Calculated properties

A two-dimensional crystal of C (in-plane uniaxial ε = +2%, ⊥ shortest lattice translation, other dimensions kept constant) was studied in GGA-PBEsol (remark: doubtful: the k-mesh, or the interpolation on it, may be too coarse), where its energy relative to the unstrained cell equals 10.33 meV/atom and its uniaxial stress, positive in tension equals 6.545 N/m.